MnCo₄Pd (110) (space group No. 10), 4.4 Å film; HSE06 hybrid DFT; electronic density of states near the Fermi level (within about 0.2 eV): 0.171 states/eV per atom; maximum spin magnetic moment on a single atom: 4.248 μ_B
Rh2Co3Ni (space group P3m1); rev-vdW-DF2; electronic density of states near the Fermi level (within about 0.2 eV): 1.238 states/eV per atom; spin polarization P close to the Fermi level: -21.15 %; maximum spin magnetic moment on a single atom: 1.698 μ_B
Sn₃AsTe₂ (space group No. 139); r2SCAN meta-GGA (remark: doubtful); electronic density of states near the Fermi level (within about 0.2 eV): 0.391 states/eV per atom
TiTa₂NbC₄ (100) (space group No. 119), 6.6 Å film; DFT (PBEsol); electronic density of states near the Fermi level (within about 0.2 eV): 0.307 states/eV per atom
TaNbMoP₃ (010) (space group No. 8), 9.8 Å film; r2SCAN meta-GGA; electronic density of states near the Fermi level (within about 0.2 eV): 0.583 states/eV per atom
BaMnN₃, (100)-oriented slab, about 8 Å thick (on the ordered crystal's own axes), with Re for the outermost Mn; r2SCAN meta-GGA; electronic density of states near the Fermi level (within about 0.2 eV): 0.397 states/eV per atom
LaFe2Si (space group R-3m), (11-20) surface, 8.1 Å film; r2SCAN+rVV10; electronic density of states near the Fermi level (within about 0.2 eV): 0.775 states/eV per atom; spin polarization P close to the Fermi level: -28.62 %; maximum spin magnetic moment on a single atom: 2.678 μ_B
LaPt2Ga (space group P63/mmc); r2SCAN+SOC; electronic density of states near the Fermi level (within about 0.2 eV): 0.454 states/eV per atom
ordered Ba₀.₇₅Sr₀.₂₅ (112̄0) (space group No. 187), 6.4 Å film; rev-vdW-DF2; electronic density of states near the Fermi level (within about 0.2 eV): 1.805 states/eV per atom
Y₃PdZn₃Ge₂ (101̄0) (space group No. 189), 17.8 Å film; DFT (PBEsol); electronic density of states near the Fermi level (within about 0.2 eV): 0.474 states/eV per atom
LaIrRhSb₂ (100) (space group No. 129), 4.6 Å film; HSE06 hybrid DFT; electronic density of states near the Fermi level (within about 0.2 eV): 0.243 states/eV per atom
Zr4NbPd3, (110) film, about 7 Å thick; r2SCAN meta-GGA; electronic density of states near the Fermi level (within about 0.2 eV): 1.256 states/eV per atom
CaLaPdAu, (110)-oriented slab, about 10 Å thick, with Ni for the outermost Au; DFT (PBEsol); electronic density of states near the Fermi level (within about 0.2 eV): 0.748 states/eV per atom
Ta₅W₃ (110) (space group No. 123), 6.8 Å film; DFT (PBEsol) (remark: doubtful); electronic density of states near the Fermi level (within about 0.2 eV): 0.857 states/eV per atom
YbPd₂Si, (010)-oriented slab, about 10 Å thick; GAM; electronic density of states near the Fermi level (within about 0.2 eV): 0.565 states/eV per atom
Rh₄NiZn (010) (space group No. 12), 11.8 Å film; DFT (PBEsol); electronic density of states near the Fermi level (within about 0.2 eV): 1.631 states/eV per atom
RuPt (space group P4/nmm), (110) surface, 3.8 Å film; WC; electronic density of states near the Fermi level (within about 0.2 eV): 1.507 states/eV per atom
Ba₃CrN₃ (0001) (space group No. 176), 13.5 Å film; DFT (PBEsol); electronic density of states near the Fermi level (within about 0.2 eV): 0.280 states/eV per atom
Zr₄NiZn₃ (110) (space group No. 123), 6.9 Å film; r2SCAN meta-GGA; electronic density of states near the Fermi level (within about 0.2 eV): 0.996 states/eV per atom
RhAl₆Ge₂ (space group No. 189); DFT-LDA; electronic density of states near the Fermi level (within about 0.2 eV): 0.213 states/eV per atom
Sc4C2SbTe (space group P-6m2), (11-20) surface, 3.4 Å film; HSE06 hybrid DFT (remark: doubtful); electronic density of states near the Fermi level (within about 0.2 eV): 0.073 states/eV per atom
Ba2RhNi2 (space group R-3m), (11-20) surface, 6.3 Å film; r2SCAN meta-GGA; electronic density of states near the Fermi level (within about 0.2 eV): 1.167 states/eV per atom
TaPd2Cu (space group P4/mmm), (110) surface, 10.0 Å film; DFT (PBEsol); electronic density of states near the Fermi level (within about 0.2 eV): 0.648 states/eV per atom
HfCuGe₂ (100) (space group No. 129), 5.6 Å film; HISS+SOC; electronic density of states near the Fermi level (within about 0.2 eV): 0.461 states/eV per atom